First-principles data

PtPd₉Zn₂ in P4/mmm, No. 123, V_Pd× (site 3 of 4), supercell of 48 atoms
functional: HSEsol
DOS near EF (about ±0.4 eV): 0.757 states/eV per atom

TiCu₂Ga in Fm3̄m, No. 225
functional: r2SCAN+D3(BJ)
DOS near EF (about ±0.4 eV): 0.389 states/eV per atom

BaCa₂Mg₉ in C2/m, No. 12, Cu_Mg (site 2 of 3), 1/27 substitution
functional: HSE06 hybrid DFT
DOS near EF (about ±0.4 eV): 0.531 states/eV per atom

PtPd4Cu3 in Pmma, neutral Cu-on-Pt antisite, 32-atom cell
functional: r2SCAN+SOC
DOS near EF (about ±0.4 eV): 0.796 states/eV per atom

HfCo5 in F-43m, neutral Hf vacancy, 24-atom cell
functional: HISS
DOS near EF (about ±0.4 eV): 0.224 states/eV per atom

Zr₂TaMoC₄ in P1, No. 1
functional: HSE03+SOC
DOS near EF (about ±0.4 eV): 0.314 states/eV per atom

Ga2Al3N3P2 in R3m
functional: HSE06 hybrid DFT
DOS near EF (about ±0.4 eV): 0.034 states/eV per atom

D03 Cu₃Al, Ru_Al, 1/8 substitution
functional: r2SCAN+SOC
DOS near EF (about ±0.4 eV): 0.334 states/eV per atom